Calculated properties

C₁₅H₁₃ClN₂S (space group P1̄) by r²SCAN+rVV10 -> Cl quadrupolar coupling magnitude 67.8 MHz, max. NQR freq. (Cl) 34.0 MHz
RbLiHgF₆ (space group P312) by HSE -> theoretical direct gap E_g^dir 3.14 eV, theoretical electronic band gap E_g with SOC included 2.39 eV
CaAl₂(NH₂)₈ (space group Pc) by r²SCAN+rVV10 -> Al 3p orbital occupancy per atom 0.9, band center ε_3p − E_VBM of occupied Al states -3.29 eV, N 2p orbital occupancy per atom 4.5, band center ε_2p − E_VBM of occupied N states -3.21 eV, H 1s orbital occupancy per atom 0.4, band center ε_1s − E_VBM of occupied H states -5.75 eV
Tl₂UF₆ (space group Immm) by r²SCAN+U -> B_0 43 GPa
YbMn2 (space group Ama2) by r²SCAN -> first-neighbor distance r(Mn–Mn) 2.68 angstrom, distance between the nearest ytterbium and manganese atoms 3.14 angstrom
Mn₄Fe₃Al (space group Immm) by r²SCAN -> E_f -0.1 eV/atom
NaBr·H2O (space group Pmma) by r²SCAN+rVV10 -> m*_DOS,h 4.1 m_e, 300 K effective density of valence-band states N_V 2.1e+20 per cm³, E(VB) − E(VB−1) 0.00 eV
Ca₃HoSb₃ (space group Cc) by r²SCAN+rVV10 -> E(VB) − E(VB−1) 0.00 eV